Simulation summary

Task: estimate the CCSD(T)//PBE0-D3(BJ) result for the gas-phase reaction InH2I → InH + HI (remark: not checked against measurements).
Answer: enthalpy of activation at 298 K (one step) 165.1 kJ/mol

Q: What does PBEsol ΔSCF on r2SCAN+rVV10 geometries give for an F atom (bonded to Si of the surface) of reacted NF3 (split into CH3F2N (with CH3 from the slab, with no bond to the surface) and F (on Si)) on α-cristobalite SiO2(101) with 4.9 Si-CH3 per nm² (coverage 0.61 per nm²) (remark: not checked against measurements; other products may be lower)?
A: The F 1s BE shift (reference: F attached to N in NF₃ vapor) is -3.28 eV.

Task: estimate the DFT (r2SCAN) result for interstitial H (charge 0; as H on metal; nearest metals Zn at 1.7 Å, Ga at 2.5 Å, In at 2.8 Å, Ga at 2.9 Å and In at 2.9 Å) in amorphous InGaZnO_x (In/Ga/Zn molar ratio 3/2/1) (remark: not checked against measurements; a learned potential made the glass; this form is never the stable one in HSE06).
Answer: rms width of the whole ESR spectrum from In, Ga and H hyperfine coupling 17.6 mT, standard deviation of the complete electron paramagnetic resonance line shape from hyperfine coupling to all indium, gallium and hydrogen nuclei but the single largest contributor 9.6 mT and spin participation ratio (as a fraction of a cell of about 170 atoms) 0.031

Q: What does r2SCAN-D4//PBE0-D3(BJ) give for the gas-phase reaction GaH2(NHtBu) → GaH + tBuNH2 (remark: not checked against measurements)?
A: The enthalpy of activation at 298 K (one step) is 227.5 kJ/mol.

Q: What does DFT (r2SCAN) give for a B atom occupying a Be lattice site in wurtzite beryllium oxide (q = +1)?
A: The off-center displacement of B is 0.00 Å.

Q: What does HSE06 on r2SCAN+rVV10 geometries give for monolayer In₂Se₃ with the α-In₂Se₃-type structure (under +2% biaxial strain, homogeneous polarization switching with fixed lattice constants) (remark: not checked against measurements; not at this method's own saddle)?
A: The switching barrier is 119.89 meV per 5-atom cell.

Q: What does DFT (r2SCAN) give for substitutional Zn in diamond cubic silicon (total magnetic moment 2 μB for q = 0 and 1 μB for q = -1) (remark: the spin is unsure; this method missed its lab check)?
A: The acceptor level (0/−) above Ev is 0.20 eV and the acceptor level (0/−) below Ec is 0.57 eV.
In the lab, Si (Fd-3m) shows a defect level above the valence band of 0.55 eV (for Zn, 300 K, acceptor) and a defect level below the conduction band of 0.5 eV (for Zn, deep acceptor).

Task: estimate the PBEsol + Landauer transport result for the θ-CuAl₂ (7̄ 4̄ 5)/(8̄ 1̄ 5̄) 78° asymmetric GB (remark: the same calculation in r2SCAN missed its lab check on pure metals' clean boundaries).
Answer: RA product 0.881 fΩ m², mean electron reflection probability for incidence from the (7̄ 4̄ 5) grain 46.9 %, mean electron reflection probability for incidence from the (8̄ 1̄ 5̄) grain 46.3 % and Landauer–Büttiker conductance per unit area 0.5291 ×10¹⁵ S/m²

Q: What does r2SCAN-D4//ωB97X-D3(BJ) give for the gas-phase dissociative ionization e⁻ + MoO2(NEtMe) → MoO(NEtMe)⁺ + O + 2 e⁻ (remark: not checked against measurements)?
A: The thermodynamic threshold (T = 0 K) is 13.99 eV.

Q: What does HSE06 ΔSCF give for the mean line of the regular Si atoms inside the amorphous SiO2 on the channel's lower face in a stack of Al-doped HfO₂/SiO₂ dielectric stack on the (001) surface of silicon (remark: one small model of the interface; includes this model's interface dipole)?
A: The Si 2p binding energy relative to the Si valence band maximum, calibrated to one measured line is 103.16 eV.

Q: What does optB88-vdW//rev-vdW-DF2 give for CH₃C on the silicon-terminated (021) surface of C49-phase TiSi₂ (lattice parameters a < c < b) (remark: the same calculation in rev-vdW-DF2 missed its lab check)?
A: The ΔEf [CH₄(g)/H₂(g) reference] is 1.41 eV.

Task: estimate the transition-state theory with Eckart tunneling on PBE0-D3(BJ)//ωB97X-D3(BJ) result for the gas-phase reaction Hf(CH3O)3Cp + Si(OH)(CH3)(OSiH3)2 → Hf(OSi(CH3)(OSiH3)2)(CH3O)2Cp + CH3OH (second reactant: a molecular model of a silanol beside a methyl; surface modeled: a low-k organosilicate) (remark: not checked against measurements; overstated, as the saddle lies below the reactants).
Answer: log10 of the high-pressure-limit rate constant (cm³ molecule⁻¹ s⁻¹) at 100 °C -13.4, log10 of the high-pressure-limit rate constant (cm³ molecule⁻¹ s⁻¹) at 200 °C -14.6, log10 of the high-pressure-limit rate constant (cm³ molecule⁻¹ s⁻¹) at 300 °C -15.3 and log10 of the high-pressure-limit rate constant (cm³ molecule⁻¹ s⁻¹) at 400 °C -15.7

Q: What does scalar-relativistic Hartree-Fock give for a neutral In atom interacting with a neutral Cs atom in vacuum (lowest state found, E(AB) − E(A) − E(B)) (remark: not checked against measurements)?
A: The interatomic potential energy U(r) at r = 1.4 Å is 66.98 eV, the interatomic potential energy U(r) at r = 1.5 Å is 47.87 eV, the interatomic potential energy U(r) at r = 1.6 Å is 34.59 eV, the interatomic potential energy U(r) at r = 1.8 Å is 18.47 eV, the interatomic potential energy U(r) at r = 2 Å is 10.09 eV and the interatomic potential energy U(r) at r = 2.2 Å is 5.578 eV.

Task: estimate the r2SCAN+rVV10 result for AlMeCl2 adsorbed on bare Cu(111) (molecular adsorption, coverage 1.14 nm⁻²) (remark: this method missed its lab check; counts from the monomer, though the vapour can be largely dimers).
Answer: adsorbate binding energy Eb (more negative = stronger binding) -1.54 eV

Q: What does harmonic transition-state theory on rev-vdW-DF2 give for the reaction between adsorbed Ir(CH₂CHCH₂)₃ and one hydrogen adatom yielding surface-bound Ir(CH₂CHCH₂)₂ and CH₃CHCH₂ on the Si-terminated (011) face of IrSi (axes chosen so that b < a < c) (remark: this method missed its lab check on barriers; DFT didn't follow the whole path)?
A: The base-10 logarithm of the per-site forward rate constant in s⁻¹ at 200 °C and unit coverages is 2.9, the base-10 logarithm of the per-site forward rate constant in s⁻¹ at 300 °C and unit coverages is 4.7, the base-10 logarithm of the per-site forward rate constant in s⁻¹ at 400 °C and unit coverages is 6.1 and the log10 of the reverse rate coefficient in s⁻¹ per surface site at 300 °C, for unit coverages of the reacting species is -8.5.

Task: estimate the HSE06+rVV10 on r2SCAN+rVV10 geometries result for single K atom on freestanding GaSe monolayer with one Se vacancy in the top Se layer (adatom arriving from the upper side, at its relaxed position, 63-atom periodic layer).
Answer: HOMO energy relative to the vacuum level on the atom's side -4.15 eV and lowest unoccupied eigenvalue aligned to the electrostatic vacuum potential on the atom's side -3.34 eV

Task: estimate the rev-vdW-DF2 result for NF₃ on clean Ir(111) (molecular adsorption, coverage 0.98 nm⁻²) (remark: at best metastable, as a reacted form is lower in r2SCAN+rVV10).
Answer: shortest bond length between an N atom of the adsorbate and an Ir atom of the surface 1.98 Å

Task: estimate the ωB97M-V//ωB97X-D3(BJ) result for dissociative electron capture by gaseous Si₂HCl₅ to give SiCl₃SiHCl + Cl⁻ (parent molecule: pentachlorodisilane) (remark: not checked against measurements).
Answer: thermodynamic threshold (T = 0 K) 1.06 eV

Task: estimate the transition-state theory on PBEsol with r2SCAN+rVV10's prefactor result for an isolated Mo atom adsorbed at the B-type ledge of Au(111) (triangular microfacet geometry) (remark: the same calculation in r2SCAN+rVV10 missed its lab check on barriers; the adatom is metastable, as it's lower once it enters or rearranges the surface; the prefactor is assumed, and may be tenfold off; only a scale, as the barrier is under 3 kT).
Answer: per-path rate constant for interlayer exchange down the step at 25 °C 6.7e+11 s⁻¹, per-path rate constant for interlayer exchange down the step at 100 °C 7.5e+11 s⁻¹, per-path rate constant for interlayer exchange down the step at 250 °C 8.7e+11 s⁻¹ and per-path rate constant for interlayer exchange down the step at 400 °C 9.4e+11 s⁻¹

Q: What does PBE0-D3(BJ) give for the gas-phase reaction Ir(acac)3 + H2 → IrH(acac)2 + Hacac (acac: acetylacetonato) (remark: not checked against measurements)?
A: The enthalpy change of the reaction at 298 K is 64.4 kJ/mol and the reaction entropy ΔSr (298 K, 1 bar) is 103 J/(mol K).

Q: What does a collision-limit estimate on CCSD(T)//PBE0-D3(BJ) give for the gas-phase reaction IrCp(chd) → Ir(chd) + Cp (chd: 1,3-cyclohexadiene) (remark: not checked against measurements)?
A: The log10 of the upper limit to the high-pressure-limit rate constant (s⁻¹) at 200 °C is -36.9, the log10 of the upper limit to the high-pressure-limit rate constant (s⁻¹) at 300 °C is -26.8 and the log10 of the upper limit to the high-pressure-limit rate constant (s⁻¹) at 400 °C is -19.7.

Q: What does HSE06 ΔSCF on r2SCAN+rVV10 geometries give for a Ta atom (in C8H24N4Ta; bonded to 4 N, and to O of the surface) of reacted Ta(NMe2)5 (split into C8H24N4Ta (on Al and O) and C2H6N (on Al)) on clean α-Al₂O₃(0001) surface (surface coverage 0.73 nm⁻²) (remark: its lab check passed, but had no case like this; its calibration, in a metal, may not carry over; other products may be lower; less sure, as electrons probably drifted into a level that the hole pulls down; less sure for a transition metal in a compound)?
A: The EB(Ta 4f7/2) (adsorbate-free surface E_vac = 0, calibrated to one experimental line) is 31.04 eV.

Q: What does PBE0-D3(BJ)//ωB97X-D3(BJ) give for the TiCl₃⁺ + O₂CH + 2e⁻ channel in electron ionization of gas-phase TiCl₃(O₂CH) (remark: not checked against measurements)?
A: The thermodynamic threshold (T = 0 K) is 12.78 eV.

Q: What does ωB97M-V//ωB97X-D3(BJ) give for gaseous SeI (name: selenium monoiodide)?
A: The Se 4p contribution to the orbital occupied by the extra electron at the optimized anion geometry is 87 %, the I 5p contribution to the orbital occupied by the extra electron at the optimized anion geometry is 12 % and the root-mean-square (RMS) radius of the orbital occupied by the extra electron in the geometry-optimized anion is 1.8 Å.